Simulation summary

SrAuAg(110) surface (Pnma), 7.9 Å thick layer by optB88-vdW -> work function 3.01 eV
ordered InCl$_{0.6}$I$_{0.4}$ (C2/m) by r²SCAN -> mean electron effective mass 0.30 electron masses